Simulation summary

When an ordered monolayer of the thiol C12H26S (R-SH → RS* + ½ H2, R = dodecyl) on bare Mo(110) (4.09 molecules per nm², 2 per cell) is calculated with optB88-vdW on rev-vdW-DF2 geometries (remark: this kind of calculation missed its lab check; such changes were mostly too negative; noisy by about 0.05 eV), the change in work function on coating is -1.90 eV. We ran optB88-vdW on rev-vdW-DF2 geometries on an ordered monolayer of the alkyne C10H18 (R-C≡CH → RCC* + ½ H2, R = octyl) on adsorbate-free Cu(111) surface (areal density 3.64 nm⁻², 1-molecule supercell) (remark: this kind of calculation missed its lab check; such changes were mostly too negative; noisy by about 0.05 eV) and found that its change in work function on coating is -1.68 eV. When an ordered monolayer of the alkene C4H8 (Si-H* + R-CH=CH2 → Si-CH2CH2R*, R = ethyl) on H-terminated Si(111) (one H per surface Si atom) (areal density 3.13 nm⁻², 2-molecule supercell) is calculated with BEEF-vdW on rev-vdW-DF2 geometries (remark: this kind of calculation missed its lab check; such changes were mostly too negative), the change in work function on coating (the step in the vacuum level, with no band bending) is -0.62 eV. We ran optB88-vdW on rev-vdW-DF2 geometries on an ordered monolayer of the phosphonic acid C8H19O3P (R-PO(OH)2 → RPO3* + H2, R = octyl) on adsorbate-free Co(0001) surface (areal density 3.81 nm⁻², 1-molecule supercell) (remark: this kind of calculation missed its lab check; such changes were mostly too negative; noisy by about 0.05 eV) and found that its change in work function on coating is -0.78 eV. We ran BEEF-vdW on rev-vdW-DF2 geometries on an ordered monolayer of the phosphonic acid C12H27O3P (R-PO(OH)2 → RPO3H* + H*, R = dodecyl, H* on a surface anion) on bare (0001) surface of α-Al2O3 (areal density 5.11 nm⁻², 1-molecule supercell) (remark: this kind of calculation missed its lab check; such changes were mostly too negative; protons moved, so the layer isn't quite the equation's product; includes a rearrangement of the surface) and found that its change in work function on coating (the step in the vacuum level, with no band bending) is -0.06 eV. When an ordered monolayer of the sulfonic acid C8H18O3S (R-SO3H → RSO3* + ½ H2, R = octyl) on adsorbate-free Ru(0001) surface (areal density 3.17 nm⁻², 1-molecule supercell) is calculated with BEEF-vdW on rev-vdW-DF2 geometries (remark: this kind of calculation missed its lab check; such changes were mostly too negative), the change in work function on coating is -2.29 eV. When an ordered monolayer of the carboxylic acid C13H26O2 (R-COOH → RCOO* + H*, R = dodecyl, H* on a surface anion) on clean monoclinic HfO2(-111) (areal density 4.58 nm⁻², 2-molecule supercell) is calculated with rev-vdW-DF2 (remark: this kind of calculation missed its lab check; such changes were mostly too negative), the change in work function on coating (the step in the vacuum level, with no band bending) is -1.53 eV. We ran BEEF-vdW on rev-vdW-DF2 geometries on an ordered monolayer of the phosphonic acid C10H6F17O3P (R-PO(OH)2 → RPO3H* + H*, R = 1H,1H,2H,2H-perfluorodecyl, H* on a surface anion) on pristine Cu2O(111) (areal density 1.61 nm⁻², 1-molecule supercell) (remark: this kind of calculation missed its lab check; such changes were mostly too negative; a non-stoichiometric surface may be more stable; protons moved, so the layer isn't quite the equation's product; includes a rearrangement of the surface) and found that its change in work function on coating (the step in the vacuum level, with no band bending) is -1.13 eV.